## interstitial H in a non-crystalline In-Ga-Zn mixed oxide (In:Ga:Zn = 2:1:1 by moles of metal), charge -1, as a hydroxyl whose O is bonded to In at 2.13 Å, Zn at 2.18 Å, In at 2.27 Å, with the next O 1.66 Å from H
r²SCAN results
remark: a learned potential made the glass; this method's wavenumbers just missed their lab check
harmonic O-H stretching frequency: 3048 1/cm
d_O-H: 0.996 Å
net Bader charge of H: 0.62 e

## interstitial H in a non-crystalline In-Ga-Zn mixed oxide (In:Ga:Zn = 2:1:2 by moles of metal), charge -1, as a hydroxyl whose O is bonded to Zn at 2.13 Å, Zn at 2.21 Å, In at 2.21 Å, with the next O 2.69 Å from H
r²SCAN results
remark: a learned potential made the glass; this method's wavenumbers just missed their lab check
harmonic O-H stretching frequency: 3764 1/cm
d_O-H: 0.965 Å
net Bader charge of H: 0.56 e

## interstitial H in amorphous In-Ga-O with an In/Ga atomic ratio of 1/5, charge +1, as a hydroxyl whose O is bonded to Ga at 1.86 Å, In at 2.25 Å, with the next O 1.76 Å from H
r²SCAN results
remark: a learned potential made the glass; this method's wavenumbers just missed their lab check
harmonic O-H stretching frequency: 3370 1/cm
d_O-H: 0.982 Å
net Bader charge of H: 0.62 e

## interstitial H in amorphous In-Ga-O with an In/Ga atomic ratio of 3/1, charge +1, as a hydroxyl whose O is bonded to In at 2.21 Å, In at 2.25 Å, In at 2.41 Å, with the next O 2.29 Å from H
r²SCAN results
remark: a learned potential made the glass; this method's wavenumbers just missed their lab check
harmonic O-H stretching frequency: 3618 1/cm
d_O-H: 0.973 Å
net Bader charge of H: 0.60 e

## interstitial H in amorphous In-Ga-O with an In/Ga atomic ratio of 1/1, charge +1, as a hydroxyl whose O is bonded to Ga at 1.86 Å, In at 2.14 Å, with the next O 1.46 Å from H
r²SCAN results
remark: a learned potential made the glass; this method's wavenumbers just missed their lab check
harmonic O-H stretching frequency: 2337 1/cm
d_O-H: 1.038 Å
net Bader charge of H: 0.64 e

## interstitial H in amorphous Ga-Zn-O with an Ga/Zn atomic ratio of 2/1, charge -1, as a hydroxyl whose O is bonded to Ga at 2.10 Å, Ga at 2.10 Å, Ga at 2.13 Å, with the next O 1.61 Å from H
r²SCAN results
remark: a learned potential made the glass; this method's wavenumbers just missed their lab check
harmonic O-H stretching frequency: 2846 1/cm
d_O-H: 1.010 Å
net Bader charge of H: 0.61 e

## interstitial H in amorphous Ga-Zn oxide (Ga:Zn = 1:1), charge +1, as a hydroxyl whose O is bonded to Ga at 1.89 Å, Zn at 2.01 Å, Zn at 2.25 Å, with the next O 1.61 Å from H
r²SCAN results
remark: a learned potential made the glass; this method's wavenumbers just missed their lab check
harmonic O-H stretching frequency: 2834 1/cm
d_O-H: 1.011 Å
net Bader charge of H: 0.63 e

## interstitial H in amorphous In-Ga oxide (In:Ga = 1:2), charge +1, as a hydroxyl whose O is bonded to Ga at 1.86 Å, Ga at 1.88 Å, with the next O 1.68 Å from H
r²SCAN results
remark: a learned potential made the glass; this method's wavenumbers just missed their lab check
harmonic O-H stretching frequency: 3120 1/cm
d_O-H: 0.994 Å
net Bader charge of H: 0.66 e